DFT results

Crystal, Symmetry, Method, Principal refractive index at 589 nm (58° from a), Refractive index at 37° from [001] at a wavelength of 589 nm, Principal refractive index at 589 nm (32° from a)
Na₂LiTiCl₆, P1, r2SCAN+U shifted to the HSE06 gap, 1.76, 1.77, 1.78